{"compound": "NiWP2", "space_group": "P6_3/mmc", "method": "PBEsol + spin-orbit coupling", "plasma energy [eV]": 3.5, "root mean square Fermi speed [×10⁶ m/s]": 0.50, "coupling weighted logarithmic mean phonon energy [meV]": 18, "coupling weighted root mean square phonon energy [meV]": 24, "lambda times mean square phonon energy [meV²]": 180, "phonon energy below which half of lambda lies [meV]": 14}
{"compound": "Sm4N2S3", "space_group": "C2/m", "system": "electrons", "method": "r2SCAN + spin-orbit coupling", "highest power factor over relaxation time (300 K) [×10¹⁰ W/(m K² s)]": 9.9, "highest power factor over relaxation time (600 K) [×10¹⁰ W/(m K² s)]": 19, "highest power factor over relaxation time (900 K) [×10¹⁰ W/(m K² s)]": 26}
{"compound": "W2ZrO8", "space_group": "C2/m", "system": "at 300 K", "method": "r2SCAN+rVV10", "median free path (heat carriers) [nm]": 15, "median speed (heat carriers) [km/s]": 2.3, "median lifetime (heat carriers) [ps]": 6.9}
{"compound": "WCrCoO6", "space_group": "P4_2nm", "system": "at 600 K", "method": "r2SCAN+U", "lattice thermal conductivity within one 100 nm grain (a) [W/(m K)]": 6.7, "lattice thermal conductivity within one 100 nm grain (b) [W/(m K)]": 6.7, "lattice thermal conductivity within one 100 nm grain (c) [W/(m K)]": 6.3}